At the r2SCAN level, Zr9S2 (space group I41/amd, No. 141) (at 600 K) shows a 3rd-order/2nd-order force ratio in percent for thermal displacements with classical statistics of 21, a percent 4-phonon contribution to τ⁻¹ of heat-carrying phonons of 5 and a coherence contribution to lattice thermal conductivity in percent of 17. At the r2SCAN+U and HSE06 level, CrAl3O6 (space group Pc, No. 7) (remark: signs depend on the cell's orientation) shows a piezoelectric polarisation per unit strain, e31 of 0.04 C m⁻², a piezoelectric polarisation per unit strain, e32 of -0.10 C m⁻², a piezoelectric polarisation per unit strain, e33 of -0.37 C m⁻² and a piezoelectric polarisation per unit strain, e35 of 0.04 C m⁻².